layered lithium chromium oxide, P incorporated on the O sublattice, site fraction 1/14; r2SCAN meta-GGA (remark: not the ground state); total magnetic moment per cell 20 Bohr magnetons; largest on-site spin moment 2.871 Bohr magnetons
SrGa4O7 (C2/c, #15), Hg incorporated on the Ga sublattice (site 1 of 2), site fraction 1/8; r2SCAN meta-GGA; total magnetic moment per cell 1 Bohr magnetons; largest on-site spin moment 0.212 Bohr magnetons
cotunnite (PbCl2) (Pnma), Ga substituting for Pb, 1 in 8; DFT (PBEsol); total magnetic moment per cell 1 Bohr magnetons; largest on-site spin moment 0.267 Bohr magnetons
CrPtPd6 (P4/mmm), Ag substituting for Pt, 1 in 4; HSE06 hybrid DFT (remark: doubtful); total magnetic moment per cell 8.456 Bohr magnetons
Cd6SSe2Te3 (Pmm2, #25), As incorporated on the Se sublattice, site fraction 1/4; r2SCAN meta-GGA (remark: doubtful: the moment doesn't fit the electron count, so bands are partly filled on this k-mesh); total magnetic moment per cell 0.556 Bohr magnetons; largest on-site spin moment 0.179 Bohr magnetons
Lu3AlO6 (R-3, #148), neutral Al vacancy defect (site 2 of 2), 40 atoms/cell; r2SCAN meta-GGA; total magnetic moment per cell 3 Bohr magnetons; largest on-site spin moment 0.244 Bohr magnetons
scandium(III) sulfide (Sc2S3) (Fddd, #70), Sb incorporated on the S sublattice (site 2 of 2), site fraction 1/24; r2SCAN+D3(BJ); total magnetic moment per cell 1 Bohr magnetons; largest on-site spin moment 0.365 Bohr magnetons
Cu4TiTe4 (I-42m, #121), Bi incorporated on the Te sublattice, site fraction 1/16; r2SCAN meta-GGA (remark: doubtful); total magnetic moment per cell 0.333 Bohr magnetons; largest on-site spin moment 0.149 Bohr magnetons
K2P3 (Fmmm, #69), neutral P vacancy defect (4-fold site), 30 atoms/cell; DFT-LDA; total magnetic moment per cell 0.998 Bohr magnetons; largest on-site spin moment 0.279 Bohr magnetons
manganese carbodiimide (MnCN2) (R-3m, #166), P incorporated on the N sublattice, site fraction 1/16; PBEsol+SOC; total magnetic moment per cell 0.000 Bohr magnetons; largest on-site spin moment 4.335 Bohr magnetons; maximum on-site orbital magnetic moment (absolute value) 0.002 Bohr magnetons
NaSrLaBr6 (P3, #143), neutral H in an interstitial position, 27 atoms/cell; r2SCAN meta-GGA; total magnetic moment per cell 1 Bohr magnetons
InGa7P8 (I-4m2, #119), Ge incorporated on the P sublattice (next to 4 Ga), site fraction 1/16; DFT (PBEsol) (remark: doubtful); total magnetic moment per cell 0.174 Bohr magnetons; largest on-site spin moment 0.027 Bohr magnetons